* ScHfP2 (space group P4/nmm): r2SCAN+rVV10 bulk modulus B$_0$ 129 GPa
* ScNbFe$_3$Ni (space group R3m): r²SCAN bulk modulus B$_0$ 148 GPa
* Fr2HgO2 (space group I4/mmm): r2SCAN+rVV10 bulk modulus B$_0$ 27 GPa
* Cr$_{17}$FeSi$_{36}$ (space group P4/mmm): r²SCAN bulk modulus B$_0$ 211 GPa